Simulation summary

PET-OMat-S (machine-learned potential) run on γ′-Co4N, +1% uniaxial strain along [111] finished: E(ε) − E(0) = 0.659 meV/atom, uniaxial stress (+ tensile, − compressive) = 2.109 GPa
r²SCAN run on Ga3In3Sb2P4 (#8), +1.6% biaxial strain in the (001) plane finished: E(ε) − E(0) = 4.693 meV/atom, average in-plane normal stress (+ tensile, − compressive) = 1.799 GPa
PBEsol run on GaIn3TeS3 (#6), +1.5% biaxial strain in the (001) plane, other dimensions held finished: E(ε) − E(0) = 2.353 meV/atom, average in-plane normal stress (+ tensile, − compressive) = 0.979 GPa
PET-OMat-S (machine-learned potential) run on V2Mn (I4/mmm), -0.5% biaxial strain in the (110) plane finished: E(ε) − E(0) = 0.636 meV/atom, average in-plane normal stress (+ tensile, − compressive) = -1.631 GPa